Calculations on Rb2Mg2SbAs in P4mm with DFT (r2SCAN) yield a volume of 31.4 Å³/atom. With HSE06+D3, we obtain for ordered Cd0.5Zn0.5Te0.75Se0.25 in C2 a formation energy of -0.56 eV/atom. With r2SCAN+rVV10, we obtain for RbGd2AlTa2O10 in P21/c a mean surface energy of the equilibrium shape of 0.82 J/m², a share of the equilibrium shape on its main form of face of 63 %, a flatness of the equilibrium shape of 3.09, an elongation of the equilibrium shape of 1, a sphericity of the equilibrium shape of 0.71 and a formation energy of a 5 nm particle of -3.252 eV per atom. Calculations on W4Ni5Pt3 in P2 with DFT (r2SCAN) yield a calculated band gap of 0.00 eV. With hybrid DFT (HSE06), we obtain for ordered Sn0.125Ge0.875 in I-42m a volume of 24.3 Å³/atom. With DFT (r2SCAN), we obtain for Ni3IrAs4Se4 in P1 a bulk modulus of 104 GPa. With DFT (r2SCAN), we obtain for pyrostilpnite silver orthothioantimonite a net magnetic moment of 0.00 μB/atom. Calculations on the (211) surface of BaGeAs2 in I-42d with DFT (r2SCAN) (remark: may be polar) yield a surface energy of 0.57 J/m2.